Simulation summary

non-crystalline In–Ga–Zn oxide with [In]:[Ga]:[Zn] = 2:3:1, O atom (bonded to 3 In and 1 Zn; to 2 In and 1 Zn without the defect; 3.17 Å from the defect) at an O vacancy holding one H (charge -1; as H on metal; the missing O was bonded to 1 In, 2 Ga and 1 Zn; nearest metals Ga at 1.6 Å, Ga at 1.8 Å, Zn at 2.5 Å, In at 2.8 Å and Ga at 3.3 Å) by DFT (r2SCAN) (remark: such values missed their lab check; a learned potential made the glass; metals trap two of the electrons, and in HSE06 such forms are almost never as stable as charge +1) → ¹⁷O C_Q 2.75 MHz, EFG tensor asymmetry 0.84
bare Rh(111) surface, ordered monolayer of the phosphonic acid C10H6F17O3P (R-PO(OH)2 → RPO3H* + ½ H2, R = 1H,1H,2H,2H-perfluorodecyl), 2.68 × 10¹⁴ molecules/cm², 1 per cell by optB88-vdW on rev-vdW-DF2 geometries (remark: this kind of calculation missed its lab check; such changes were mostly too negative; noisy by about 0.05 eV) → work function change upon coating -0.05 eV
ordered Hf₀.₅Zr₀.₅O₂ (Pc), pair made of a substitutional Mg impurity at the Hf site and a substitutional W impurity at the Hf site, polar orthorhombic phase, Hf and Zr in alternate (001) planes, charge +1, spin 1/2, about C1 symmetry, nucleus: Zr with 7 O at 2.02 to 2.28 Å, 2.28 Å from the atom with the most spin by hybrid DFT (HSE06) (remark: the isotropic part is numerically unsure by about 3 MHz; the isotropic part lacks core polarization) → isotropic ⁹¹Zr HFCC 10.3 MHz
α-GaN, pair made of a substitutional Mn impurity at the Ga site and a substitutional S impurity at the N site, charge 0, Cs symmetry, local vibrational mode: the highest of 3, in a phonon gap by DFT (r2SCAN) (remark: its lab check passed, but had no case like this) → harmonic frequency 413 cm^-1, vibrational frequency in the harmonic approximation with the defect's sulfur-32 replaced by sulfur-34 404 cm^-1
reaction Ir(C2H4)2(acac)* → Ir(C2H4)(acac)* + C2H4* on Ir(111) precovered with 5.6 CO per nm², 1.61 nm² cell, acac: acetylacetonate by RPBE//rev-vdW-DF2 (remark: it binds differently on the clean surface; the clean surface's value is doubtful) → ΔE_a,app (covered − clean), with gas-phase reference states 2.03 eV
HfC (Fm3̄m), Li dissolved, Δμ_i ≤ 0 and vacancy E_f ≥ 0 as the only bounds on the rich limits, no limits from other compounds by DFT (r2SCAN) (remark: this method missed its lab check) → Hf-rich equilibrium activation enthalpy of diffusion via V_Hf, with its most stable site as the zero of energy 12.54 eV, equilibrium activation energy Q for diffusion via Hf vacancies in the C-rich limit, measured from its lowest-energy site 9.65 eV
β-Si₃N₄ (0001) slab with 6.0 surface NH₂ and 6.0 surface NH per square nanometer, etch step (*N)2(*NH)SiF + HF(g) + H2O(g) → (*N)(*NH)SiF2 + *NH + H2O(g) (HF breaking the Si-N back bond (to *N), with H2O as the proton's relay), lateral cell area of 1.50 nm² by RPBE//r2SCAN+rVV10 (remark: r2SCAN+rVV10 missed its lab check on barriers; a barrierless path may exist; a higher saddle may lie on the way; the saddle covers only a later part of the step) → activation energy E_a, referenced to the adsorbed state 1.37 eV, transition-state energy relative to the separated reactants 0.78 eV
bare TiN(100) surface, N atom (in C2H6N; bonded to 2 C, and to Ti of the surface) of the adsorbed product of the step SiH(NMe2)3 → SiH(NMe2)2* + NMe2*, θ = 0.86 nm⁻² by PBEsol ΔSCF on r2SCAN+rVV10 geometries (remark: its lab check passed, but had no case like this; the program warned about the relaxation's electronic state; the product may have lower forms) → binding energy of the N 1s photoemission line (zero at the Fermi level, calibrated using one measured line) 397.88 eV, N 1s binding energy shift relative to the substrate peak 0.45 eV
amorphous ternary oxide containing indium and gallium in a mole ratio of 2 to 1, Ga atom (bonded to 5 O; 2.37 Å from the defect) at an O vacancy holding two H (charge +2; as one H on metal and a hydroxyl; the missing O was bonded to 1 In and 2 Ga; nearest metals Ga at 1.8 Å, Ga at 2.0 Å, In at 2.6 Å, In at 3.3 Å and In at 3.3 Å) by HSE06 on r2SCAN geometries (remark: such values missed their lab check; a learned potential made the glass; includes a lasting rearrangement of the glass) → gallium-71 quadrupolar coupling C_Q -21.3 MHz
silicon dangling bond with two O back-bonds and one Si back-bond near the SiO₂/Si(110) interface, 1.4 Å into the amorphous SiO2 from interface 1, total charge 0, reaction: Si-H + NH3 → Si-NH2 + H2 by r2SCAN+rVV10 (remark: one path at one site in one model; an end point may not be fully relaxed; more than one step, with one saddle converged; not checked against measurements) → transition state (TS) energy with the non-interacting neutral passivated defect and NH₃ gas molecule as the reference 1.43 eV
H–O bond cleavage in adsorbed OH, leaving H* and O*, on Ni₂Al₃(101̄1) with Al termination by harmonic transition-state theory on r2SCAN+rVV10//rev-vdW-DF2 (remark: the same calculation in rev-vdW-DF2 missed its lab check on barriers) → log10 of the forward rate coefficient in s⁻¹ at 200 °C 5.4, log10 of the forward rate coefficient in s⁻¹ at 300 °C 6.7, log10 of the forward rate coefficient in s⁻¹ at 400 °C 7.6, log10 k_b (s⁻¹ per site, unit coverages) at 300 °C -1.3
amorphous ternary oxide containing gallium and zinc in a mole ratio of 1 to 5, Ga atom (neighbours O at 1.83, 1.89 and 1.89 Å; nearest metal Zn at 2.73 Å; 1.82 Å from the defect) with the most spin in its sphere at an O vacancy holding one H (charge 0; as H on metal; the missing O was bonded to 2 Ga and 1 Zn; nearest metals Ga at 1.8 Å, Ga at 1.8 Å, Zn at 1.9 Å, Zn at 3.3 Å and Zn at 3.4 Å) by DFT (r2SCAN) (remark: a learned potential made the glass; it may ionize in a larger cell; this form is never the stable one in HSE06) → site-projected s spin magnetisation (PAW sphere) 0.148 electrons, atomic p spin population (PAW sphere) 0.128 electrons, d-projected spin population within the atomic PAW sphere 0.000 electrons
clean (101) face of TiO₂ in the anatase structure, surface Ti atom (bonded to 5 O, and to O of the adsorbate; 0.7 Å below the adsorbate-free surface's top heavy atom) beside intact adsorbed hexafluoroacetylacetone (enol), θ = 0.86 nm⁻² by r2SCAN+rVV10 (remark: at best metastable, as a reacted form is lower) → Ti-O bond length (min) 1.91 Å, Ti-O bond length (max) 2.12 Å, surface–adsorbate Ti–O bond length 1.93 Å
4H-SiC, pair made of a substitutional Al impurity at the Si site and a substitutional F impurity at the C site, 4H polytype, charge +1, spin 1/2, on the hexagonal site of Si and the quasi-cubic site of C, about Cs symmetry, nucleus: Si with 4 C at 1.87 to 1.89 Å, 3.08 Å from the atom with the most spin by r2SCAN on HSE06 geometries (remark: this charge is never the stable one; the isotropic part lacks core polarization) → ²⁹Si isotropic hf coupling (A_xx + A_yy + A_zz)/3 -26.9 MHz, anisotropic part b of the silicon-29 hyperfine interaction (where A∥ = a + 2b) -0.76 MHz
MoF₅ adsorbed on O-precovered Mo(110) with 10.7 O atoms per nm², simulation cell of 1.12 nm² in the surface plane by r2SCAN+rVV10//rev-vdW-DF2 (remark: the same calculation in rev-vdW-DF2 missed its lab check on clean surfaces; the layer rearranges into a higher form than its reference, and a lower one may exist; an adsorbed state may be short-lived; it may split as it lands; the layer has a lower arrangement that the search missed) → E_ad (negative = bound) -2.28 eV, adsorption energy relative to that on the clean surface (positive = destabilized) 2.24 eV
the reaction SiH3CH3* → CH3* + SiH3* on Ni/Si-terminated NiSi(111) precovered with 1.7 CH2CHCH2 per nm², 1.16 nm² cell by harmonic transition-state theory on optB88-vdW//rev-vdW-DF2 (remark: the same calculation in rev-vdW-DF2 missed its lab check on clean surfaces' barriers) → log10 of the forward rate coefficient in s⁻¹ at 200 °C -1.1, log10 of the forward rate coefficient in s⁻¹ at 300 °C 0.9, log10 of the forward rate coefficient in s⁻¹ at 400 °C 2.2, log10 k_b (s⁻¹ per site, unit coverages) at 300 °C -8.8, common logarithm of the reaction probability per surface collision from the gas phase at 300 °C, layer blocking not included -10.4
gaseous Y(OAc)3, name: tris(acetato)yttrium by binary-encounter-Bethe (BEB) theory on Hartree-Fock orbitals with an ωB97M-V threshold (remark: not checked against measurements) → Maxwellian electron-impact ionization rate coefficient at T_e = 2 eV 2.4e-16 m³/s, Maxwellian electron-impact ionization rate coefficient at T_e = 3 eV 2.5e-15 m³/s, Maxwellian electron-impact ionization rate coefficient at T_e = 5 eV 2e-14 m³/s, Maxwellian electron-impact ionization rate coefficient at T_e = 10 eV 1.3e-13 m³/s
monoclinic HfO₂, pair made of a substitutional Nb impurity at the Hf site and an O monovacancy, charge 0, spin 1/2, on the O site with 4 Hf at a mean 2.20 Å, about C1 symmetry, nucleus: Hf with 6 O at 2.02 to 2.26 Å, 3.33 Å from the atom with the most spin by r2SCAN on HSE06 geometries (remark: hardly checked against measurements for such a metal; the isotropic part lacks core polarization) → ¹⁷⁷Hf isotropic hyperfine parameter a_iso -13.3 MHz, ¹⁷⁷Hf dipolar HFC A_dip (A∥ = A_iso + 2A_dip) -1.21 MHz
hydroxylated (11̄02)-oriented α-Al₂O₃ slab with 4.1 singly coordinated and 4.1 bridging OH groups per nm², C atom (in C5H7O2; bonded to H and 2 C) of reacted acetylacetone (enol) (split into C5H7O2 (on Al) and H (on O)), θ = 0.82 nm⁻² by r2SCAN+rVV10 (remark: other products may be lower) → bonded C–H distance 1.08 Å, internuclear distance of the carbon-carbon bond 1.42 Å, vertical position with respect to the top non-H surface atom prior to adsorption 1.7 Å
TiC (Fm-3m), I migration by the interstitial mechanism, at rest I takes a site of C and pushes that atom out, under 1 bar of I2, as if the solution stayed dilute and no compound formed by PBEsol + harmonic transition-state theory on rescaled r2SCAN geometries and vibrations (remark: not checked against measurements; the small cell strains the interstitial, raising its energy; the small cell strains the saddle, raising its energy; a lower path may have been missed) → log10 permeability in atoms/(m·s) at 100 °C -172.7, log10 permeability in atoms/(m·s) at 400 °C -87.8, log10 permeability in atoms/(m·s) at 800 °C -48.2
otherwise bare InAs(110), reaction CH3* + H* → CH4(g) (recombinative desorption) at two bonded surface atoms (In-CH3 and As-H), 1.57 nm² slab cell by r2SCAN+rVV10 → Bader charge of the reacting As atom at the transition state -0.62 e, Bader charge of the reacting In atom at the transition state 0.91 e, Bader charge of the reacting H atom at the transition state 0.02 e, Bader charge of the reacting C atom at the transition state -0.38 e
amorphous ternary oxide containing indium and zinc in a mole ratio of 1 to 5, Zn atom (neighbours O at 1.86, 1.87 and 1.97 Å; nearest metal Zn at 2.91 Å; 2.49 Å from the defect) at an O vacancy (charge +2; the missing O was bonded to 4 Zn; nearest metals Zn at 1.9 Å, Zn at 2.2 Å, Zn at 2.5 Å, Zn at 2.5 Å and Zn at 3.3 Å) by DFT (r2SCAN) (remark: not checked against measurements; a learned potential made the glass; without the cell's charged background, about 0.2 eV higher per unit of positive charge; with the core hole its sign may differ) → Zn 1s BE shift (initial state only) vs. mean Zn BE of the defect-free film 1.25 eV, Zn 1s binding energy shift without final-state effects, relative to the same atom in the absence of the defect 1.17 eV
polar orthorhombic (Pca21) ZrO2, (101) film at 0% biaxial strain, uniform polarization reversal through the tetragonal structure by r2SCAN+rVV10 (remark: not checked against measurements) → ferroelectric switching barrier 43.5 meV per formula unit, P_s along c (ΔP/2) 53.8 μC cm⁻², out-of-plane spontaneous polarization 38.7 μC cm⁻²
Pb2ZrTiO6 (R3m), Ru on Zr's site by DD-RSH-CAM → nearest-neighbour Ru–O distance, charge state +4 1.71 Å, ruthenium displacement from the lattice site in the +4 charge state 0.27 Å, nearest-neighbour Ru–O distance, charge state +2 1.82 Å, ruthenium displacement from the lattice site in the +2 charge state 0.25 Å, nearest-neighbour Ru–O distance, charge state +1 1.85 Å, ruthenium displacement from the lattice site in the +1 charge state 0.19 Å